## As-doped Si<sub>3</sub>Ge (P-4m2, 2.08% of Ge sites substituted, 2.5×10²⁰ cm⁻³), ordered alloy, periodic array of neutral dopants, at the undoped r2SCAN lattice, no spin-orbit coupling
TASK on r2SCAN geometries results
remark: the same calculation in HSE06 missed its lab check
computed doping-induced band gap change between the host-like band edges: -0.050 eV

## boron-doped SiGe (F-43m) with a dopant concentration of 3.7×10²⁰ atoms/cm³ (1.56% of the silicon replaced), ordered alloy, periodic array of neutral dopants, at the undoped r2SCAN lattice, no spin-orbit coupling
LAK on r2SCAN geometries results
remark: the same calculation in HSE06 missed its lab check
computed doping-induced band gap change between the host-like band edges: -0.011 eV